r²SCAN ΔSCF on r²SCAN+rVV10 geometries predicts that an O atom (bonded to H and C; donating an H bond to N) of intact adsorbed hexafluoroacetylacetone (enol) on clean (10$\bar{1}$0) surface of GaN (at a coverage of 1.01/nm²) (remark: not checked against measurements; at best metastable, as a reacted form is lower) has a core-level O 1s binding-energy shift (relative to O bonded to H and C in gaseous Hhfac) of -3.91 eV, an initial-state part of the O 1s shift (relative to O bonded to H and C in gaseous Hhfac) of -2.28 eV and a final-state (screening) part of the O 1s shift (relative to O bonded to H and C in gaseous Hhfac) of -1.63 eV.

r²SCAN+rVV10 on rescaled rev-vdW-DF2 geometries predicts that outward diffusion of N at the Ru(10-11) surface (the most weakly bound atom of an adsorbed layer of 10.6 N atoms/nm² (7 per cell), with the others left on the surface, from its most stable site 2.15 to 4.3 Å deep to that up to 2.15 Å deep) (remark: not checked against measurements) has an overall barrier (without zero-point energy) of 0.75 eV.

r2SCAN predicts that an iron dopant on a silicon site (Fe$_{\mathrm{Si}}$) in Pd$_{2}$Si in P$\bar{6}$2m, no. 189 (most stable of the symmetry-inequivalent sites) has a Bader charge of Fe of 0.79 e, a magnetic moment of Fe of 3.56 μB, a relaxation volume of 2.5 Å³ and a shortest Fe-Pd distance of 2.49 Å.

transition-state theory with Eckart tunneling on PBE0-D3(BJ)//ωB97X-D3(BJ) gives the gas-phase ligand exchange Cu(dmap)2 + AlCl3 → Cu(dmap)Cl + Al(dmap)Cl2 (dmap: 1-dimethylamino-2-propoxide) (remark: not checked against measurements; in ωB97M-V at 300 °C it's limited by collisions, so only an upper bound; overstated, as the saddle lies below the reactants; the pair may be trapped as a complex) a log10 of the rate constant in cm³ molecule⁻¹ s⁻¹ (100 °C, high-pressure limit) of -9.6, a log10 of the rate constant in cm³ molecule⁻¹ s⁻¹ (200 °C, high-pressure limit) of -9.6, a log10 of the rate constant in cm³ molecule⁻¹ s⁻¹ (300 °C, high-pressure limit) of -9.5 and a log10 of the rate constant in cm³ molecule⁻¹ s⁻¹ (400 °C, high-pressure limit) of -9.5.

optB88-vdW//rev-vdW-DF2 gives Al(CH$_{3}$)$_{2}$Cl* → Al(CH$_{3}$)$_{2}$* + Cl* on Al-terminated Al$_{3}$Ta(110) with 8.6 Cl nm⁻² preadsorbed (lateral cell area: 1.4 nm²) (remark: the same calculation in rev-vdW-DF2 missed its lab check on clean surfaces' barriers; the layer has a lower arrangement that the search missed; the surface itself rearranges; the layer rearranges into a higher form than its reference, and a lower one may exist; may include a further rebuilding of the surface) an energy of the transition state relative to the gas-phase reactant of 1.55 eV.

LAK on r²SCAN geometries predicts that an O atom (bonded to 1 In and 2 Ga at 1.85 to 2.17 Å) in amorphous In-Ga oxide (In:Ga = 2:1) (defect-free, quenched sample 6) (remark: such values missed their lab check; a learned potential made the glass) has a quadrupole coupling C_Q of ¹⁷O of 5.40 MHz.

RPBE//rev-vdW-DF2 gives SiH$_{3}$OCH$_{3}$(ads) → CH$_{3}$O(ads) + SiH$_{3}$(ads) on ZrSi$_{2}$(021) (Si termination, axis order c < a < b) (remark: the reactant is unbound in this method, so this means little) an activation barrier from the adsorbed reactant of 0.20 eV.

r²SCAN with semicore states gives an O atom (bonded to 3 In and 1 Zn at 2.11 to 2.31 Å) in indium zinc oxide (amorphous, 5 In per 1 Zn) (melt-quench model no. 5, without defects) (remark: such values missed their lab check; a learned potential made the glass) a quadrupole coupling C_Q of ¹⁷O of 3.30 MHz.

optB86b-vdW on r²SCAN geometries predicts that osmium diffusion via vacancies in ScAl in Pm$\bar{3}$m, no. 221 (Al sublattice, paired with V_Al, rich limits at the elemental references or the onset of spontaneous vacancy formation, other compounds not considered) (remark: the same calculation in r2SCAN missed its lab check; diffusion in real samples may be far faster) has an activation energy of diffusion with equilibrium vacancies (Sc-rich) of 3.22 eV and an activation energy of diffusion with equilibrium vacancies (Al-rich) of 4.17 eV.

r2SCAN gives an O atom (bonded to 3 In; 3.56 Å from the defect) at interstitial H (charge -1; as a hydroxyl; nearest metals In at 2.5 Å, In at 2.7 Å, In at 2.9 Å, In at 2.9 Å and In at 3.1 Å) in amorphous In2O3 (remark: such values missed their lab check; a learned potential made the glass; the structure isn't a minimum in HSE06; it may ionize in a larger cell; metals trap two of the electrons, and in HSE06 such forms are almost never as stable as charge +1) a quadrupole coupling C_Q of ¹⁷O of 5.62 MHz and a field-gradient asymmetry η of 0.14.

r2SCAN predicts that the hydrogen-silicon pair (H$_{\mathrm{i}}$–Si$_{\mathrm{Sb}}$) in cubic GaSb (charge 0, C3v symmetry, local vibrational mode: the highest of 4, mainly a stretch of Si-H) has a share of the mode's kinetic energy (on the defect's H) of 0.98 and an angle of the motion from a ⟨111⟩ direction (for the defect's H) of 0 degrees.

optB86b-vdW on r²SCAN geometries gives Ge migration by the vacancy mechanism in W2C in P-31m (on W's site, paired with a vacancy of W, rich limits set by the pure elements or spontaneous vacancies, ignoring other compounds) (remark: the same calculation in r2SCAN missed its lab check; diffusion in real samples may be far faster) an activation energy of diffusion with equilibrium vacancies (W-rich) of 3.51 eV and an activation energy of diffusion with equilibrium vacancies (C-rich) of 3.43 eV.

PBEsol predicts that a 6-atom Pd cluster on bare RuAl(110) (unreacted with the surface) (remark: the same calculation in r2SCAN+rVV10 missed its lab check) has an energy of the heaped or upright form less the flat-lying form of 1.34 eV.

r²SCAN on r²SCAN+rVV10 geometries gives a surface N atom (bonded to 2 Si, and to C of the adsorbate; 0.2 Å below the adsorbate-free surface's top heavy atom) beside reacted HCOOH (split into OH (on Si) and CHO (on N and Si)) on clean (0001) surface of β-Si$_{3}$N$_{4}$ (at a coverage of 0.67/nm²) (remark: the surface is metastable, as it has a lower form; other products may be lower) a Bader charge of N (ground state) of -1.85 e.

HSE06 gives the calcium-carbon pair (Ca$_{\mathrm{Zr}}$–C$_{\mathrm{O}}$) in monoclinic ZrO$_{2}$ in P2$_{1}$/c, no. 14 (charge -1, spin 1/2, on the O site with 3 Zr at a mean 2.09 Å, about C1 symmetry, nucleus: Ca with 6 O at 2.21 to 2.42 Å, part of the defect, 2.99 Å from the atom with the most spin) a quadrupole coupling eQVzz/h of ⁴³Ca of -3.72 MHz, a field-gradient asymmetry η of 0.33 and a net spin on the atom (in its Voronoi cell) of 0.000 electrons.

r²SCAN on HSE06 geometries predicts that Hg on Ti's site in tetragonal SrTiO3 in I4/mcm (charge -1, spin 1/2, about C1 symmetry, nucleus: O with 1 Ti at 1.91 Å, 1 Hg at 2.09 Å and 4 Sr at 2.56 to 3.04 Å, 2.09 Å from the atom with the most spin, mean of 2 alike) (remark: this charge is never the stable one; some of the distortion may be the host's own) has a quadrupole coupling eQVzz/h of ¹⁷O of -6.07 MHz and a net spin on the atom (in its Voronoi cell) of 0.161 electrons.